| compound | symmetry | case | theory | electron affinity [eV] |
|---|---|---|---|---|
| monoclinic InLaBa2Se4(111) surface | P2/m, #10 | Se termination above Ba2LaInSe2, from the bulk band edges | r²SCAN+rVV10 | 3.09 |
| Na3VF6 | P21/c | (001) surface, ending in Na over F, from the bulk band edges | r²SCAN+U | 2.55 |
| orthorhombic HgCs3Br5(011) surface | Pnma, #62 | Br termination above Br and Hg, from the bulk band edges | r²SCAN+rVV10 | 3.90 |
| AgMgGaSe3 | Cm | (010) surface, ending in AgMgGaSe3 over AgMgGaSe3, from the bulk band edges | r²SCAN+rVV10 | 4.60 |